PBEsol ΔSCF on r²SCAN+rVV10 geometries predicts that a C atom (in a molecule with no bond to the surface; bonded to O and 2 C; one of 2 alike) of intact adsorbed 2,2,6,6-tetramethyl-3,5-heptanedione (enol) on α-cristobalite SiO2(101) surface with 4.9 single silanol groups per nm² (coverage 0.61 × 10¹⁴ cm⁻²) (remark: not checked against measurements) has a core-level C 1s binding-energy shift (relative to C bonded to O and 2 C in gaseous Hthd, a mean over 2 such atoms) of 0.41 eV.
r²SCAN ΔSCF on r²SCAN+rVV10 geometries gives a C atom (bonded to N and 2 C; C-N 1.37 Å, C-C 1.40 to 1.41 Å) of intact adsorbed benzotriazole on hydroxylated monoclinic ZrO2(-111) surface (4.5 bridging OH/nm²) (coverage 0.75 × 10¹⁴ cm⁻²) (remark: not checked against measurements; at best metastable, as a reacted form is lower; a bond of the surface opens) a core-level C 1s binding-energy shift (relative to C bonded to N and 2 C in gaseous benzotriazole, 1.38, 1.40 and 1.41 Å from its heavy neighbours) of -0.63 eV, an initial-state part of the C 1s shift (relative to C bonded to N and 2 C in gaseous benzotriazole, 1.38, 1.40 and 1.41 Å from its heavy neighbours) of 0.38 eV and a final-state (screening) part of the C 1s shift (relative to C bonded to N and 2 C in gaseous benzotriazole, 1.38, 1.40 and 1.41 Å from its heavy neighbours) of -1.01 eV.
PBEsol ΔSCF on r²SCAN+rVV10 geometries gives a C atom (in C6H16NSi; bonded to H, N and 2 C; one of 2 alike) of the adsorbed product of the step SiH3* → SiH2* + H* (earlier: SiH3(NiPr2) dissociates at its bond to NiPr2) on bare (0001) surface of α-Al2O3 (coverage 0.73 × 10¹⁴ cm⁻²) (remark: not checked against measurements; the product may have lower forms) a core-level C 1s binding-energy shift (relative to C bonded to H, N and 2 C in gaseous SiH3(NiPr2)) of -1.12 eV.
HSE06 ΔSCF on r²SCAN+rVV10 geometries predicts that a C atom (in C5HF6O2; bonded to O and 2 C; one of 2 alike) of reacted hexafluoroacetylacetone (enol) (split into C5HF6O2 (on Hf) and H (on O)) on hydroxyl-covered m-HfO2(-111) with terminal OH at 2.3/nm², bridging OH at 2.3/nm² and H2O at 2.3/nm² (coverage 0.76 × 10¹⁴ cm⁻²) (remark: not checked against measurements; other products may be lower; less sure, as electrons probably drifted into a level that the hole pulls down) has a core-level C 1s binding-energy shift (relative to C bonded to O and 2 C in gaseous Hhfac, a mean over 2 such atoms) of -1.85 eV.